DFT results

3C-SiC (F-43m), V substituting for Si, 1 in 27 | HSE06 (remark: doubtful) | theoretical largest eigenvalue gap in the neighborhood of the Fermi level: 1.392 eV [expt.: undoped SiC (β (cubic, diamond-type), F-43m): band gap = 2.2 eV]
IrRh3P8 (P1) | SevenNet-l3i5 (machine-learned potential) | transverse elastic wave velocity in the polycrystal: 2.505 km/s | Debye characteristic temperature from elastic data: 338.7 K
GaIn3Ti2Ca (Fmm2) | SCAN+rVV10 | atomic volume: 20.6 A^3/atom
MnFeCo6Ni6 (P-6) | r²SCAN | ρ: 8.941 g/cm3 | average distance from each atom to its closest neighbor: 2.449 Å | unit cell dimension a: 6.581 Å | c: 4.043 Å | mean Fe–neighbor distance (12 nearest neighbors): 2.481 Å | mean Mn–neighbor distance (12 nearest neighbors): 2.509 Å
Cu2CeSi2 (I4/mmm), neutral missing Cu atom (v_Cu), 25-atom cell, from the pure elements | SevenNet-0 (machine-learned potential) | formation enthalpy: 1.01 eV
Ca2H3Br (P-3m1) | PBEsol | Hill shear modulus: 30.43 GPa | Hill Young's modulus E_H: 74.77 GPa | single-crystal elastic constant C11: 92.78 GPa | single-crystal elastic constant C12: 33.76 GPa | single-crystal elastic constant C13: 18.69 GPa | single-crystal elastic constant C33: 87.38 GPa
HgCuAgGeTe4 (I-4), Sb substitutional on Ge (Sb_Ge), 1 in 4 | optPBE-vdW | substitution energy: 0.53 eV
W13Nb2Ta (Amm2) | MACE-MPA-0 (machine-learned potential) | E_f: -0.05 eV atom⁻¹